1. amorphous Al2O3 surface with an OH density of 7.2 nm⁻², reaction O-[C3H7Cl2Si]* + MoCl5 → O-MoCl4* + [C3H7Cl2Si]Cl at a full inhibitor layer of trichloro(propyl)silane (bound by Si(nPr)Cl3 + H* → SiC3H7Cl2* + HCl; 2.7 per nm²), surface cell area 1.11 nm², p = 10 Pa: transition-state theory on optB88-vdW//r2SCAN+rVV10 (remark: not checked against measurements; one patch of a glass that a learned potential made; the slab has a lower form; with estimated vibrations) log10 of the rate constant of the reaction from the adsorbed state in s⁻¹ (400 °C) -2.1
2. bare W(110), reaction Hf(NMe2)4 → Hf(NMe2)3* + NMe2* (Hf(NMe2)4 = tetrakis(dimethylamido)hafnium) at a full inhibitor layer of 2,2,6,6-tetramethyl-3,5-heptanedione (enol) (bound by Hthd → C11H19O2* + ½ H2; 1.3 per nm²), 1.48 nm² cell, gas at 10 Pa: transition-state theory on rev-vdW-DF2//r2SCAN+rVV10 (remark: not checked against measurements; with estimated vibrations) log10 of the rate constant of the reaction from the adsorbed state in s⁻¹ (250 °C) -7.6
3. amorphous SiO2 surface with an OH density of 4.1 nm⁻², reaction O-H* + Mo(cht)(CO)3 → O-Mo(CO)3(cht·H)* (Mo(cht)(CO)3 = tricarbonyl(cycloheptatriene)molybdenum) at a full inhibitor layer of trimethoxy(propyl)silane (bound by Si(nPr)(OMe)3 + H* → SiC5H13O2* + CH4O; 2.8 per nm²), less one molecule per cell,, surface cell area 1.45 nm², p = 10 Pa: transition-state theory on ωB97M-V//r2SCAN+rVV10 (remark: not checked against measurements; an unconfirmed saddle; one patch of a glass that a learned potential made; the slab has a lower form; with estimated vibrations) log10 of the rate constant of the reaction from the adsorbed state in s⁻¹ (250 °C) -0.9
4. amorphous Si3N4 with surface densities of 4.3 NH2 and 4.3 NH per nm², reaction Mo(CO)6 → MoC6O6(NH2)* (in which the surface's Si-N bond parts, with what it took from the surface in brackets) at a full inhibitor layer of acetic acid (bound by AcOH + NH2* → C2H3O2* + NH3; 4.3 per nm²), surface cell area 1.16 nm², p = 10 Pa: transition-state theory on optB88-vdW//r2SCAN+rVV10 (remark: not checked against measurements; its edge-sharing tetrahedra may be unusually reactive; one patch of a glass that a learned potential made; the slab has a lower form; with estimated vibrations) log10 of the rate constant of the reaction from the adsorbed state in s⁻¹ (250 °C) -4.3
5. amorphous HfO2 with 6.7 OH per nm², reaction [C4H9S]* + HfI4 → I* + [C4H9S]HfI3 at a full inhibitor layer of butanethiol (bound by BuSH + OH* → C4H9S* + H2O; 3.3 per nm²), less one molecule per cell,, 1.19 nm² cell, gas at 10 Pa: transition-state theory on ωB97M-V//r2SCAN+rVV10 (remark: not checked against measurements; from a constrained structure, not a true saddle; one patch of a glass that a learned potential made; with estimated vibrations) log10 of the rate constant of the reaction from the adsorbed state in s⁻¹ (250 °C) 11.3
6. bare Ru(0001) surface, reaction Ru(tmm)(CO)3 → C7H5O3Ru* + H* (by C-H scission; Ru(tmm)(CO)3 = tricarbonyl(trimethylenemethane)ruthenium) at a full inhibitor layer of methanethiol (bound by MeSH → CH3S* + ½ H2; 6.3 per nm²), surface cell area 1.57 nm², p = 10 Pa: transition-state theory on optB88-vdW//r2SCAN+rVV10 (remark: not checked against measurements; an unconfirmed saddle; the inhibitors move aside, over an unknown barrier; with estimated vibrations) log10 of the rate constant of the reaction from the adsorbed state in s⁻¹ (250 °C) -8.8
7. hydroxylated monoclinic ZrO2(-111), with 4.5 bridging OH per nm², reaction O-H* + MoCl5 → O-MoCl4* + HCl at a full inhibitor layer of (dimethylamino)trimethylsilane (bound by SiMe3(NMe2) + H* → SiC3H9* + C2H7N; 3.0 per nm²), 1.33 nm² cell, gas at 10 Pa: transition-state theory on optB88-vdW//r2SCAN+rVV10 (remark: not checked against measurements; from a constrained structure, not a true saddle; with estimated vibrations) log10 of the rate constant of the reaction from the adsorbed state in s⁻¹ (400 °C) -6.5
8. amorphous TiO2 surface with an OH density of 4.1 nm⁻², reaction C4H12NSi* + H2 → C4H13NSi + H* at a full inhibitor layer of bis(dimethylamino)dimethylsilane (bound by SiMe2(NMe2)2 + H* → SiC4H12N* + C2H7N; 2.0 per nm²), surface cell area 1.46 nm², p = 10 Pa: transition-state theory on HSE06-D3(BJ)//r2SCAN+rVV10 (remark: r2SCAN+rVV10 missed its lab check on layers' densities and losses; one patch of a glass that a learned potential made; the saddle covers only part of the step; with estimated vibrations) log10 of the rate constant of the reaction from the adsorbed state in s⁻¹ (250 °C) -9.0
9. bare Mo(110) surface, reaction Mo(PhEt)2 → Mo(PhEt)* + PhEt* (Mo(PhEt)2 = bis(ethylbenzene)molybdenum) at a full inhibitor layer of bis(dimethylamino)dimethylsilane (bound by SiMe2(NMe2)2 → SiC6H17N2* + ½ H2; 2.0 per nm²), surface cell area 1.54 nm², p = 10 Pa: transition-state theory on optB88-vdW//r2SCAN+rVV10 (remark: not checked against measurements; a higher saddle may lie on the way; from a constrained structure, not a true saddle; the inhibitors move aside, over an unknown barrier; with estimated vibrations) log10 of the rate constant of the reaction from the adsorbed state in s⁻¹ (250 °C) -23.3
10. pristine TiN(100), reaction [C4H9S]* + Ru(EtCp)(dmpd) → dmpd* + [C4H9S]Ru(EtCp) (Ru(EtCp)(dmpd) = (2,4-dimethylpentadienyl)(ethylcyclopentadienyl)ruthenium) at a full inhibitor layer of butanethiol (bound by BuSH → C4H9S* + ½ H2; 5.6 per nm²), surface cell area 1.78 nm², p = 10 Pa: transition-state theory on optB88-vdW//r2SCAN+rVV10 (remark: not checked against measurements; from a constrained structure, not a true saddle; the reference layer relaxed to a lower form; with estimated vibrations) log10 of the rate constant of the reaction from the adsorbed state in s⁻¹ (250 °C) -67.4
11. amorphous Ta2O5 surface with an OH density of 4.7 nm⁻², reaction [C5H7O2]* + HfCl4 → Cl* + [C5H7O2]HfCl3* at a full inhibitor layer of acetylacetone (enol) (bound by Hacac + OH* → C5H7O2* + H2O; 3.1 per nm²), surface cell area 1.27 nm², p = 10 Pa: transition-state theory on HSE06-D3(BJ)//r2SCAN+rVV10 (remark: not checked against measurements; from a constrained structure, not a true saddle; one patch of a glass that a learned potential made; the slab has a lower form; the top may be a constrained point on the way into the layer; with estimated vibrations) log10 of the rate constant of the reaction from the adsorbed state in s⁻¹ (250 °C) 1.6